Zr-Mo-Al compound Zr₄MoAl₃ (I4/mmm); PET-OMat-S (machine-learned potential); volume: 19 Å³/atom
ordered Mg₀.₅Hg₀.₅Te (P4̄m2), +0.5% biaxial strain in the (001) plane; mBJ; theoretical smallest direct gap: 1.328 eV
AlLa₃Sn₂Y₃Zn₃ (Imm2); HSE; density of states within about 0.4 eV of the Fermi level: 0.476 states/eV per atom
TiZr3SSe7 (P3m1); HSE06+D3(BJ); volume: 23 Å³/atom
In3Ga2AsSb4 (R3m); GGA-PBEsol; formation energy: -0.1 eV/atom
L21 InPd₂Zr; PET-OMat-S (machine-learned potential) (remark: without LO-TO splitting); highest zone-center phonon: 156 cm-1
NbGaF6 (P312), +1.6% biaxial strain in the (0001) plane, other dimensions held; GGA-PBEsol; energy relative to the unstrained cell: 0.495 meV/atom; mean in-plane stress, positive in tension: 0.259 GPa
WRuIr2 (Cmcm); PET-MAD-S 1.6 (machine-learned potential) (remark: without LO-TO splitting); highest zone-center phonon: 237 cm-1